DFT results

We ran PBEsol+DMFT on LiNbO3-type magnesium metatitanate (R3c) (under biaxial strain of -2% in the (0001) plane) and found that its computed band gap Eg is 4.88 eV. In the lab, unstrained MgTiO3 (geikielite, R-3) shows a band gap of 3.7 eV.
We ran OFR2 on Al3PAs2 (P-3m1) and found that its density of states within about 0.2 eV of the Fermi energy is 0.354 states/eV per atom.